compound  system  method  remark  result
NH2 adsorbed on the Mo(110) surface precovered with 3.6 × 10^14 Br atoms/cm²  lateral cell area: 1.12 nm²  r²SCAN+rVV10//rev-vdW-DF2  the same calculation in rev-vdW-DF2 missed its lab check on clean surfaces  energy of formation from NH3(g) and H2(g) -1.26 eV; adsorption energy penalty vs. the clean surface (positive = weaker binding) 0.05 eV
OCHNCH(O)CO adsorbed on Cu(111)  -  RPBE//rev-vdW-DF2  the same calculation in rev-vdW-DF2 missed its lab check; some starts fell apart, so it may be short-lived  formation energy relative to H2O(g), CH4(g), NH3(g) and H2(g) 8.06 eV
an O vacancy in amorphous Ga-Zn oxide (Ga:Zn = 1:5)  mean over sites, Fermi level at the conduction band minimum, against ½O2  HISS  a learned potential made the glass; not checked against measurements  formation energy in charge state +2 5.19 eV; formation energy in charge state 0 3.85 eV
N_O in a-Ga2O3  for EF at the conduction band minimum and ½N2 and ½O2 reservoirs, at the oxygen site formerly bound to gallium at 1.82, 1.91 and 1.95 Å  HISS  a learned potential made the glass; not checked against measurements, and a related check on crystals missed; a single hole may be bound too weakly; one site in one model  formation energy in charge state 0 5.16 eV
Hf(N(CH3)2)2(NH3)Cp adsorbed on Hf/N-terminated HfN(100)  -  optB88-vdW//rev-vdW-DF2  the same calculation in rev-vdW-DF2 missed its lab check; the program warned about an electronic state  formation energy ΔEf with respect to solid hafnium and gaseous CH4, NH3 and H2 4.51 eV
Ti(cyclo[CCHCHCHCH]) adsorbed on Al-terminated Al3Ti(110)  -  r²SCAN+rVV10//rev-vdW-DF2  the same calculation in rev-vdW-DF2 missed its lab check  formation energy relative to Ti(s), CH4(g) and H2(g) 5.23 eV
CH3CH2CH2CH_ads on iridium (211)  -  rev-vdW-DF2  this method missed its lab check  energy of formation from CH4(g) and H2(g) 1.61 eV
Ru(C2H5)Cl3_ads on ruthenium (0001)  -  optB88-vdW//rev-vdW-DF2  the same calculation in rev-vdW-DF2 missed its lab check  formation energy ΔEf with respect to solid ruthenium and gaseous CH4, HCl and H2 -2.18 eV
Ru(CH3C(O)CC(CH3)O)(acac)2 adsorbed on Al-terminated RuAl(100)  acac: acetylacetonate  rev-vdW-DF2  this method missed its lab check; close to its periodic image, so may depend on the cell's size  formation energy ΔEf with respect to solid ruthenium and gaseous CH4, H2O and H2 11.26 eV
F_O in a-In2O3  EF = EC, relative to ½F2 and ½O2, O site with In neighbors at 2.13, 2.14, 2.31 and 2.34 Å in the pristine host  HSE06 (relaxed in HSE06)  a learned potential made the glass; not checked against measurements; one site in one model; the glass itself moved as HSE06 relaxed it  formation energy in charge state +1 -1.07 eV
F on O's site in amorphous InGaZnO4 of low density (4.75 g/cm³)  at an O site originally bonded to Ga at 1.83 Å, Ga at 1.85 Å, Zn at 1.90 Å, Fermi level at the conduction band minimum, against ½F2 and ½O2  r²SCAN  a learned potential made the glass; not checked against measurements; one site in one model; in a larger cell the conduction band may take its electrons  formation energy in charge state -1 0.38 eV
a-SiO2/a-InGaZnO4 interface with a nearby oxygen vacancy  at a depth of 6.3 Å in amorphous InGaZnO4 from interface 2, with 2 In and 2 Zn nearest neighbors, EF = E_VBM of a-InGaZnO4, relative to molecular O2  HSE  one site in one model; not converged with the cell's size; not checked against measurements  defect formation energy in charge state 0 3.73 eV
CH3C(CH)NCHCHNC(CH2)CH3 adsorbed on NiAl(110) exposing both Al and Ni atoms  -  rev-vdW-DF2  this method missed its lab check  formation energy w.r.t. CH4(g) + NH3(g) + H2(g) 8.55 eV
CH3CH2C adsorbed on NiSi(111) exposing both Ni and Si atoms  -  RPBE//rev-vdW-DF2  the same calculation in rev-vdW-DF2 missed its lab check  energy of formation from CH4(g) and H2(g) 3.04 eV
star-C4 adsorbed on Ni-terminated δ-Ni2Si(100) (axes b < a < c)  star-C4: three bare carbon atoms around a fourth  RPBE//rev-vdW-DF2  the same calculation in rev-vdW-DF2 missed its lab check; the surface itself rearranges  energy of formation from CH4(g) and H2(g) 10.19 eV
interstitial O near the interface of SiO2 on Si3N4  5.5 Å into the amorphous SiO2 from interface 1, bonded to 2 Si at charge 0, bonded to 2 Si at charge -2, Fermi level at the VBM of amorphous Si3N4, against O2 molecules  HISS  one site in one model; not converged with the cell's size; its depth differs with its charge; not checked against measurements  defect formation energy in charge state -2 5.39 eV
Sc(cyclo[C(CH2)CHCHCHCH])(MeCp) adsorbed on Al/Sc-terminated Al3Sc(111)  -  optB88-vdW//rev-vdW-DF2  the same calculation in rev-vdW-DF2 missed its lab check  formation energy relative to Sc(s), CH4(g) and H2(g) 9.29 eV
SiClF2/NiSi2(111) (Si-terminated)  -  rev-vdW-DF2  this method missed its lab check  formation energy relative to HF(g), SiH4(g), HCl(g) and H2(g) -4.01 eV
F_O in amorphous In-Ga-Zn-O (In:Ga:Zn = 2:3:1)  Fermi level at the conduction band edge, reference states ½F2 and ½O2, oxygen site with original nearest neighbors Ga (1.87 Å) and In (2.12, 2.14 Å)  r²SCAN  a learned potential made the glass; not checked against measurements; one site in one model  formation energy in charge state +1 -1.32 eV
N_O in amorphous In-Ga-Zn-O (In:Ga:Zn = 2:2:1)  O site with bonds to Ga (1.86, 1.92 Å) and In (2.17 Å) before defect formation, εF at the CBM, μ = ½E(N2) and ½E(O2)  HISS  a learned potential made the glass; not checked against measurements, and a related check on crystals missed; a single hole may be bound too weakly; one site in one model  formation energy in charge state 0 4.68 eV
substitutional nitrogen impurity (N_O) in an amorphous oxide of In and Ga in the atomic ratio 1:5  for EF at the conduction band minimum and ½N2 and ½O2 reservoirs, at the oxygen site formerly bound to gallium at 1.84, 1.84 and 1.92 Å  HISS  a learned potential made the glass; not checked against measurements, and a related check on crystals missed; a single hole may be bound too weakly; one site in one model  formation energy in charge state 0 4.39 eV
Al(acac) adsorbed on Al/Rh-terminated RhAl(110)  acac: acetylacetonate  optB88-vdW//rev-vdW-DF2  the same calculation in rev-vdW-DF2 missed its lab check  formation energy ΔEf with respect to solid aluminum and gaseous CH4, H2O and H2 1.65 eV
atomic Cu adsorbed on Al-terminated θ-CuAl2(001) precovered with 10.9 Al per nm²  lateral cell area: 1.46 nm²  r²SCAN+rVV10//rev-vdW-DF2  the same calculation in rev-vdW-DF2 missed its lab check on clean surfaces  formation energy with solid elemental Cu as reference -0.57 eV
O_i defect in amorphous In-Ga oxide, cation ratio In:Ga = 2:1  site geometry at q = 0: peroxide, O(1)–In 2.10, 2.12 Å, O(2)–In 2.27, 2.33 Å, EF = EC, ½O2 reference  HSE06 (relaxed in HSE06)  a learned potential made the glass; not checked against measurements, and a related check on crystals missed; one site in one model  formation energy in charge state 0 1.22 eV; formation energy in charge state -1 0.89 eV; formation energy in charge state -2 -0.42 eV